{"formula": "glassy Ga2O3", "case": "Ga atom (neighbours O at 1.87, 1.88 and 1.90 Å; nearest metal Ga at 2.99 Å; 1.87 Å from the defect) with the most spin in its sphere at an O vacancy (charge +1; the missing O was bonded to 3 Ga; nearest metals Ga at 1.9 Å, Ga at 2.2 Å, Ga at 2.3 Å, Ga at 3.3 Å and Ga at 3.4 Å)", "xc": "HSE06 on r2SCAN geometries", "remark": "not checked against measurements; a learned potential made the glass; this method's Ga and In couplings were 30 to 70% too small in two measured radicals; the isotropic part lacks core polarization; this form is never the stable one in HSE06", "A_iso(⁶⁹Ga) [MHz]": 3137, "⁶⁹Ga hyperfine tensor principal component with the smallest absolute value [MHz]": 3058, "gallium-69 principal hyperfine parameter A of intermediate magnitude [MHz]": 3059, "largest-magnitude principal value of the ⁶⁹Ga hyperfine tensor [MHz]": 3295}
{"formula": "HfCp2Cl2 adsorbed on hydroxylated monoclinic ZrO2(-111), with 4.5 bridging OH per nm²", "case": "adsorbed as the whole molecule, 0.75 per square nanometre", "xc": "r2SCAN+rVV10", "remark": "partly dissociated, with a bond stretched by over 18%; at best metastable, as a reacted form is lower in r2SCAN+rVV10; a bond of the surface opens", "sum of the net atomic Bader charges over the adsorbate [e]": -0.01, "VL shift upon adsorption [eV]": -0.53}
{"formula": "a shorted capacitor of tetragonal (P4mm) BaTiO3 (001) between SrO-ended SrRuO3(001) electrodes", "case": "17 cation planes thick, ending in TiO2, at -1% biaxial strain, cubic perovskite SrRuO3 strained to fit the film, abrupt single-domain model", "xc": "r2SCAN+rVV10", "remark": "not checked against measurements", "lowest eigenvalue of the in-plane strain tensor of the electrode matched to the film (tension positive) [%]": 0.2, "higher principal epitaxial strain of the electrode on the film (tensile positive) [%]": 0.2}
{"formula": "WSi2", "case": "step running along the [3-31] direction on the (110) facet, C11b structure, unreconstructed, one layer high, from the vicinal (2 1 -3) surface with terraces 3.4 Å wide", "xc": "GGA-PBEsol", "remark": "such dipoles came out smaller than the few measured ones", "step dipole per period along the edge (positive values lower the work function) [D]": 0.027}
{"formula": "low-density non-crystalline InGaZnO4 (mass density 5.53 g/cm³)", "case": "O atom (bonded to 1 In and 2 Ga at 1.88 to 2.11 Å), pristine structure from quench run 3", "xc": "r2SCAN with semicore states", "remark": "such values missed their lab check; a learned potential made the glass", "NQCC C_Q for ¹⁷O [MHz]": 6.11}
{"formula": "diamond-cubic Ge (Fd-3m) with 3.12% of its atoms replaced by Tl (1.4×10²¹ cm⁻³)", "case": "neutral dopants on a regular lattice, r2SCAN cell of the dopant-free crystal, SOC off, L valley used for the CBM", "xc": "HSE06 on r2SCAN geometries", "remark": "not checked against measurements", "height of the valence-band maximum (VBM) above the Fermi energy [eV]": 0.460, "εc − εF [eV]": 1.010}
{"formula": "single In adatom on α-cristobalite SiO2(101) with 4.9 F per nm²", "case": "unreacted with the surface", "xc": "rev-vdW-DF2", "remark": "the same calculation in r2SCAN+rVV10 missed its lab check", "binding energy relative to the free atom (positive = bound) [eV]": 0.27}
{"formula": "clean TiN(100) surface", "case": "ordered monolayer of the amine C12H27N (R-NH2 → RNH2*, R = dodecyl), surface density 3.2 molecules per nm², 2 in each cell", "xc": "rev-vdW-DF2", "remark": "not checked against measurements", "average reaction energy per adsorbate (uncoated surface and gas as reference, negative = favourable) [eV]": -1.82, "monolayer formation energy per unit area from the uncoated surface and the gas (negative if favourable) [eV/nm²]": -5.8, "bare-substrate work function [eV]": 3.18}